Calculated properties

1. Cu2GeO3 (Cc): SevenNet-l3i5 (machine-learned potential) (remark: doubtful: it relaxed to a cell whose proportions differ from the given one's by over 8%) shear modulus (Hill average) 17.37 GPa, Young's modulus (Hill average) 48.55 GPa, Poisson's ratio (Hill average) 0.397, longitudinal speed of sound in a polycrystal 4.429 km/s, transverse speed of sound in a polycrystal 1.827 km/s, elastic Debye temperature 260.6 K
2. ordered Cd0.6Mg0.4S0.2Se0.8 (R3m): MACE-MPA-0 (machine-learned potential) shear modulus (Hill average) 15.06 GPa, Young's modulus (Hill average) 40.57 GPa, elastic constant C11 69.94 GPa, elastic constant C12 34.36 GPa, elastic constant C13 29.12 GPa, elastic constant C33 73.82 GPa
3. Y2Ga2Si2N (I4/mmm): PET-MAD-S 1.6 (machine-learned potential) shear modulus (Hill average) 53.61 GPa, Young's modulus (Hill average) 132.4 GPa, elastic constant C11 152.4 GPa, elastic constant C12 67.66 GPa, elastic constant C13 27.26 GPa, elastic constant C33 201.6 GPa
4. TiW3S6Se2 (R-3m): PET-OMAD-S (machine-learned potential) shear modulus (Hill average) 39.49 GPa, Young's modulus (Hill average) 100.6 GPa, elastic constant C11 122.3 GPa, elastic constant C12 50.23 GPa, elastic constant C13 47.37 GPa, elastic constant C33 134.0 GPa